DFT results

formula; space group; case; method; remark; result
TiMoN2 (titanium molybdenum nitride); P-3m1; -; DFT (PBEsol); doubtful; density of states within about 0.2 eV of the Fermi level 0.288 states/eV per atom
HfZrTiSe6 (hafnium zirconium titanium selenide); P312; -; vdW-DF-cx; doubtful; density of states within about 0.2 eV of the Fermi level 0.137 states/eV per atom
rock-salt hafnium mononitride; -; (001) facet, 4.5 Å film; PW91; -; density of states within about 0.2 eV of the Fermi level 0.482 states/eV per atom
titanium monosilicide; Cmmm; -; DFT (PBE); -; density of states within about 0.2 eV of the Fermi level 0.596 states/eV per atom
CeCu2SiGe; I4mm; (100) facet, 4.1 Å film; DFT (PBEsol); doubtful; "density of states within about 0.2 eV of the Fermi level 1.638 states/eV per atom; largest spin moment on one atom 0.782 μB"
PtTe (platinum telluride); P6_3/mmc; (10-10) facet, 11.0 Å film; DFT (PBE); doubtful; density of states within about 0.2 eV of the Fermi level 0.505 states/eV per atom
titanium; -; (0001)-oriented film, about 14 Å thick, with Nb for the outermost Ti; DFT (PBE); -; density of states within about 0.2 eV of the Fermi level 1.716 states/eV per atom
Sc2In; P63/mmc; (10-10) surface, 8.6 Å film; DFT-LDA; -; density of states within about 0.2 eV of the Fermi level 1.030 states/eV per atom
HfTaB2 (hafnium tantalum boride); P4/mmm; (110) facet, 9.3 Å film; r2SCAN+rVV10; -; density of states within about 0.2 eV of the Fermi level 0.543 states/eV per atom
Pd-In compound PdIn2; -; (010)-oriented film, about 7 Å thick ({100} on the underlying tetragonal axes), with Au for the outermost In; r2SCAN meta-GGA; doubtful; density of states within about 0.2 eV of the Fermi level 0.417 states/eV per atom
potassium metal; -; (001)-oriented film, about 8 Å thick, with Cs for the outermost K; PBE+SOC; doubtful; density of states within about 0.2 eV of the Fermi level 1.139 states/eV per atom
Mg-Ag-La compound MgAg2La; Fm-3m; (110) facet, 7.6 Å film; DFT (PBEsol); -; density of states within about 0.2 eV of the Fermi level 0.693 states/eV per atom
C11b tungsten silicide; -; (101) facet, 5.9 Å film; DFT (PBEsol); -; density of states within about 0.2 eV of the Fermi level 0.646 states/eV per atom
cubic zirconium mononitride; -; (001) facet, 6.8 Å film; DFT (PBEsol); -; density of states within about 0.2 eV of the Fermi level 0.314 states/eV per atom
Hf4Al2CN; P-3m1; -; DFT (PBEsol); -; density of states within about 0.2 eV of the Fermi level 0.361 states/eV per atom
LaNi2SiGe; I4mm; -; r2SCAN meta-GGA; -; density of states within about 0.2 eV of the Fermi level 0.723 states/eV per atom
Pt-Cu compound PtCu3; P2/m; (100) facet, 12.6 Å film; r2SCAN meta-GGA; -; density of states within about 0.2 eV of the Fermi level 0.397 states/eV per atom
ZrTiSe4 (zirconium titanium selenide); P2/m; isolated sheet, 3 layers; LDA (VWN); doubtful; density of states within about 0.2 eV of the Fermi level 0.196 states/eV per atom
CuSn3O4 (copper tin oxide); Pmm2; isolated sheet, 2 layers; PBE+D3+U; -; density of states within about 0.2 eV of the Fermi level 0.227 states/eV per atom
TaNbC2; R-3m; (010) surface, 9.4 Å film; DFT (PBEsol); -; density of states within about 0.2 eV of the Fermi level 0.387 states/eV per atom
PdSe2; Pa-3; (100) surface, 9.3 Å film; DFT (PBEsol); -; density of states within about 0.2 eV of the Fermi level 0.411 states/eV per atom
Fe-Ni compound Fe2Ni; I4/mmm; -; DFT (PBEsol); -; "density of states within about 0.2 eV of the Fermi level 0.787 states/eV per atom; mean Fermi velocity 3.611 10⁵ m/s; largest spin moment on one atom 2.408 μB"
Nb2CN; P3m1; (11-20) surface, 9.9 Å film; DFT (PBE); -; density of states within about 0.2 eV of the Fermi level 0.575 states/eV per atom
PtNi4; C2/m; -; DFT (PBEsol); -; "density of states within about 0.2 eV of the Fermi level 1.572 states/eV per atom; spin polarisation near the Fermi level -73.95 %; largest spin moment on one atom 0.654 μB"